First-principles data

With DFT (r2SCAN), we obtain for Ti substituting for Ni at the coincidence interface of Si-terminated NiSi2(111) with O-terminated α-quartz SiO2(0001) (one solute atom per 0.88 nm², matched at 7:4 surface cells, rotated by 19.1°, SiO2 strained by 2.4% and 2.4%) (remark: not checked against measurements; an idealized interface, with no sites tried inside the SiO2; the partner has distorted; the two sides sheared, so it depends on the coverage) a segregation energy from its most stable form, off the lattice sites beside an empty Ni site, in bulk NiSi2 (negative if bound) (most stable site) of -1.95 eV.